First-principles data

Cu at the Σ9 (221)[1-10] symmetric tilt grain boundary in fcc Ir, one solute atom per 0.89 nm² by r²SCAN (remark: not checked against measurements) => ΔE_seg,FS from substitutional bulk Ir, solute in as-cleaved position, negative if bound -0.47 eV